Simulation summary

According to AM05, ZrSn3S8 [R-3m] (+1.6% strain applied along the [0001] axis) has an average electron effective mass of 0.48 mₑ. According to DFT (PBEsol), alpha-Si3N4 (-0.5% strain applied along the [0001] axis) has an average electron effective mass of 0.68 mₑ. Measurements on Si3N4 (amorphous) find an electron mass of 0.5 m_e (film, approximate value). At the PW91 level, InAlO3 [R3c] shows an average electron effective mass of 0.28 mₑ. According to revTPSS, ordered Cd0.5Zn0.5Te [R3m] (under biaxial strain of -1.2% in the (0001) plane) has an average electron effective mass of 0.08 mₑ. At the DFT (PBE) level, HfZr3O8 [P-4m2] (+1.5% biaxial strain in the (001) plane) shows an average electron effective mass of 0.86 mₑ. At the GLLB-SC level, AlB3N4 [Imm2] shows an average electron effective mass of 0.88 mₑ. At the DFT (PBE) level, La5YO9 [P3m1] (+4.5% [0001]/[1-100] shear strain) (remark: doubtful) shows an average electron effective mass of 1.90 mₑ. At the DFT (PBEsol) level, CdZnNb2S7 [C2] (remark: doubtful) shows an average electron effective mass of 1.23 mₑ. According to r2SCAN+D3(BJ), PbSn5C6 [P3m1] has an average electron effective mass of 0.06 mₑ. According to DFT (r2SCAN), InSc5N6 [P-6m2] has an average electron effective mass of 0.63 mₑ. According to DFT (PBE), KSn2Cl5 [I4/mcm] (at 1 GPa) (remark: doubtful) has an average electron effective mass of 0.51 mₑ. According to DFT (PBEsol), LuYIn2O6 [Imm2] has an average electron effective mass of 0.36 mₑ. At the DFT (PBEsol) level, NaIO2Cl2 [Cmcm] shows an average electron effective mass of 0.95 mₑ. At the DFT (PBEsol) level, a 2D sheet of InCl3 shows an average electron effective mass of 0.75 mₑ. According to r2SCAN+rVV10, ordered ScGa0.5Al0.5O3 [R3] (remark: doubtful) has an average electron effective mass of 2.63 mₑ. At the DFT (r2SCAN) level, alpha-NaOH [Cmcm] (+4.5% biaxial strain in the (001) plane) shows an average electron effective mass of 0.53 mₑ. At the DFT (PBE) level, Zn4InGaO7 [P63/mmc] shows an average electron effective mass of 0.16 mₑ. At the DFT (r2SCAN) level, ScAsO4 [I-4] shows an average electron effective mass of 0.85 mₑ. At the DFT (PBE) level, Rb2LiBiCl6 [P4/mmm] shows an average electron effective mass of 0.21 mₑ. At the DFT (PBE) level, HfSSe [R3m] shows an average electron effective mass of 0.27 mₑ. According to LAK, Ga3Al3PSb5 [P3m1] has an average electron effective mass of 0.21 mₑ. At the DFT (r2SCAN) level, Mg2Cd3ZnTe6 [C222] (+0.5% strain applied along the [100] axis) shows an average electron effective mass of 0.14 mₑ. At the DFT (PBE) level, Si2GeO6 [C2] (+3.6% biaxial strain parallel to (001), zero out-of-plane strain) shows an average electron effective mass of 0.54 mₑ. At the PBE+D4 level, vacancy-ordered layered perovskite Cs3Bi2Br9 (uniaxial strain ∥ [1-100]: +4.5%, transverse dimensions constant) shows an average electron effective mass of 0.41 mₑ. According to DFT (PBE), LaYO3 [P3m1] (+4.5% biaxial strain parallel to (10-10), zero out-of-plane strain) has an average electron effective mass of 0.95 mₑ. At the DFT (r2SCAN) level, ordered Ge0.5Si0.5O2 [Imm2] shows an average electron effective mass of 0.59 mₑ. According to rev-vdW-DF2, PbSnO3 [P4mm] (using the PbTiO3 cell parameters) has an average electron effective mass of 0.31 mₑ. At the non-SCC DFTB+LJ (tight binding) level, a 2D sheet of MoS2 (uniaxial Δa/a0 = +1% at fixed transverse dimensions, with a the shortest lattice vector) shows an average electron effective mass of 0.58 mₑ. According to DFT (PBEsol), ordered SrClBr0.5I0.5 [R3m] has an average electron effective mass of 0.35 mₑ. According to optB86b-vdW, HgZnSiSe2S2 [P-4] (under biaxial strain of +1.5% in the (110) plane) has an average electron effective mass of 0.18 mₑ. At the r2SCAN+rVV10 level, Pb2LaNbO6 [Pmm2] shows an average electron effective mass of 0.40 mₑ. At the DFT (r2SCAN) level, LiSbO3 [R-3] (using the LiBiO3 cell parameters) shows an average electron effective mass of 0.41 mₑ.